PBE predicts that ordered NiGe0.5Si0.5 [P21/m, No. 11] has an average bond length from Ni to its 10 closest atoms of 2.543 Å.
PBEsol gives TiTaWVC2 [Pm, No. 6] (2/2 superlattice) (remark: doubtful: the average over energy may be far from the value at the Fermi level itself, and can even change the other way) an electronic DOS in a window of about ±0.4 eV centered on the Fermi energy of 0.478 states/eV per atom.